Calculated properties

Task: estimate the DFT-r2SCAN result for Ga₂B₄As₃Sb₃ in P3m1, no. 156 (ε_biax = +1% in the (0001) plane).
Answer: energy relative to the unstrained cell 2.615 meV/atom and mean in-plane stress, positive in tension 2.177 GPa

Task: estimate the AM05 result for the Mo-Pt compound MoPt in Amm2, no. 38 (remark: doubtful: it includes the strain energy of another functional's geometry).
Answer: energy of formation -0.3 eV/atom

Task: estimate the vdW-DF3-opt1 result for sodium peroxide in P6₃/mmc, no. 194.
Answer: computed smallest direct gap 1.756 eV

Q: What does DFT-HSE06 give for LaYC₄ (lanthanum yttrium carbide) in Cmmm, no. 65?
A: The density of states within about 0.2 eV of the Fermi level is 0.249 states/eV per atom.

Q: What does DFT-HSE06 give for Ba₄SbICl₄ in Cm, no. 8 (uniaxial strain ε = +0.5% along [010])?
A: The computed smallest direct gap is 2.326 eV.

Task: estimate the PET-OMAD-S (machine-learned potential) result for the Zr-Co compound Zr₃Co in Cmcm, no. 63.
Answer: lowest optical phonon at the zone centre (negative if imaginary) 77.23 cm⁻¹

Q: What does DFT-HSE06 give for KAgSe in P4/nmm (+5.4% shear strain between [001] and [110])?
A: The computed smallest direct gap is 1.361 eV, the energy relative to the unstrained cell is 3.170 meV/atom and the shear stress is 0.711 GPa.

Task: estimate the SCAN result for the Ni-Cu-Ag compound NiCu₃Ag in Cm, no. 8 (remark: doubtful: it includes the strain energy of another functional's geometry).
Answer: energy of mixing from NiCu4 and NiAg4 in the I4/m structure 64.05 meV/atom

Task: estimate the v2-sregTM result for YPd₅Sb (yttrium palladium antimonide) in P4/mmm, no. 123.
Answer: density of states within about 0.2 eV of the Fermi level 0.235 states/eV per atom

Task: estimate the DFT-HSE06 result for Ga₃Al₂P₂Sb₃ in R3m, no. 160.
Answer: computed smallest direct gap 0.879 eV

Q: What does MACE-MPA-0 (machine-learned potential) give for Ti₃Mo₂WB₆ (titanium molybdenum tungsten boride) in C2, no. 5?
A: The volume is 10 Å³/atom.

Task: estimate the DFT (LDA) result for the Ni-In compound Ni₅In in Cmmm, no. 65.
Answer: net moment 0.2 μB/atom

Task: estimate the DFT-HSE06 result for CaMgAsO4F in C2/c (at 8 GPa).
Answer: computed smallest direct gap 6.734 eV

Q: What does DFT-HSE06 give for SrCaFe4Ge4 in Cmmm?
A: The volume is 19 Å³/atom.

Task: estimate the DFT-PBEsol result for In₂AlGaN₃Sb in Cm, no. 8 (at the lattice parameters of In₂AlGaN₃As) (remark: without LO-TO splitting).
Answer: top optical phonon 672 cm-1

Q: What does GFN1-xTB (tight binding) give for Al5P2As3 in I-4m2 (+2% biaxial strain in the (110) plane, other dimensions held)?
A: The energy relative to the unstrained cell is 7.582 meV/atom and the mean in-plane stress, positive in tension is 2.690 GPa.